First-principles data

ωB97M-V/SMD//B3LYP-D4 predicts that Zn–Se bond cleavage in Zn(OH)(H₂O)₂-SeH (a cluster model of ZnSe) by OH⁻ in aqueous solution (explicit solvation by 3 extra waters, 1 molar etchant, hydrolytic mechanism) (remark: this method missed its lab check; the metal has fewer neighbors than in many solids, so may react far more easily than its film; the metal may hold too few waters; ωB97M-V's barriers on metals are below measured ones) has a Gibbs energy barrier at 25 °C (largest rise from the reactants or any minimum reached first) of 41.0 kJ/mol and a log10 of the Eyring rate per bond in s⁻¹ (25 °C, 1 mol/L of etchant) of 5.6.
binary-encounter-Bethe (BEB) theory on G0W0 levels//ωB97X-D3(BJ) predicts that gaseous CoI(CO) (name: carbonyliodocobalt) (remark: not checked against measurements) has an electron-impact ionization rate coefficient (Maxwellian electrons, kT = 2 eV) of 7e-16 m³/s, an electron-impact ionization rate coefficient (Maxwellian electrons, kT = 3 eV) of 4.4e-15 m³/s, an electron-impact ionization rate coefficient (Maxwellian electrons, kT = 5 eV) of 2.3e-14 m³/s and an electron-impact ionization rate coefficient (Maxwellian electrons, kT = 10 eV) of 9.7e-14 m³/s.
r2SCAN ΔSCF on r2SCAN+rVV10 geometries predicts that an F atom (bonded to C; one of 6 alike) of intact adsorbed hexafluoroacetylacetone (enol) on clean (100) facet of the cubic polymorph of TaN (distorted structure) (surface concentration Γ = 0.65 nm⁻²) (remark: not checked against measurements; the thin slab distorts; the surface is metastable, as it has a lower form; the slab is probably too thin, so it may be 0.4 eV off) has a core-level F 1s binding-energy shift (relative to F bonded to C in gaseous Hhfac, a mean over 6 such atoms, after adding the adsorbate-free surface's work function) of -2.78 eV, an initial-state part of the F 1s shift (relative to F bonded to C in gaseous Hhfac, a mean over 6 such atoms, after adding the adsorbate-free surface's work function) of -0.95 eV and a final-state (screening) part of the F 1s shift (relative to F bonded to C in gaseous Hhfac, a mean over 6 such atoms, after adding the adsorbate-free surface's work function) of -1.83 eV.
r2SCAN+rVV10 gives w-Zn₀.₆₇Mg₀.₃₃O with 2.08% S on the anion sublattice (no applied stress, one quasirandom Zn₃₂Mg₁₆O₄₇S supercell, single-domain homogeneous reversal by way of the h-BN-type structure) a mean travel of the anions relative to the cations of 1.201 Å and an effective charge of an anion over its travel of -2.00 e.